r2SCAN ΔSCF on r2SCAN+rVV10 geometries gives a C atom (in C16H42N4Zr; bonded to 3 H and C; one of 8 alike) of reacted Zr(NEt2)4 (turned into C16H42N4Zr (with H2 from the slab, on O)) on low-cristobalite SiO2 (101) facet terminated by single silanols at 4.9/nm² (adsorbed at an areal density of 0.61/nm²) (remark: not checked against measurements; other products may be lower) a core-level C 1s binding-energy shift (relative to C bonded to 3 H and C in gaseous Zr(NEt2)4) of 0.76 eV, an initial-state part of the C 1s shift (relative to C bonded to 3 H and C in gaseous Zr(NEt2)4) of 1.23 eV and a final-state (screening) part of the C 1s shift (relative to C bonded to 3 H and C in gaseous Zr(NEt2)4) of -0.47 eV.
B2GP-PLYP-D3(BJ)//ωB97X-D3(BJ) predicts that gaseous SnH3(NMe2) (name: (dimethylamido)trihydridotin) (remark: not checked against measurements; the ion is at best metastable) has an adiabatic electron affinity of -0.25 eV and an anion vertical detachment energy of 1.16 eV.
HSE06 predicts that Y on Hf's site next to a vacancy of O in monoclinic HfO2 in P21/c (charge 0, spin 1/2, on the O site with 3 Hf at a mean 2.08 Å, about C1 symmetry, nucleus: O with 2 Hf at 2.02 to 2.04 Å and 1 Y at 2.23 Å, 3.68 Å from the atom with the most spin) has a principal ¹⁷O hyperfine value (smallest in size) of -4.50 MHz, a principal ¹⁷O hyperfine value (middle in size) of -4.70 MHz, a principal ¹⁷O hyperfine value (largest in size) of -10.2 MHz and a core-polarization part of the isotropic ¹⁷O hyperfine coupling of 1.31 MHz.
PBE0-D3(BJ) gives gaseous La(NH2)3 a dipole moment of 0.06 D, a HOMO energy of -6.14 eV, a calculated HOMO-LUMO gap of 5.07 eV, a zero-point energy of 186.2 kJ/mol, a standard entropy at 298 K of 363 J/(mol K) and a harmonic wavenumber of the strongest infrared band of 486 cm-1.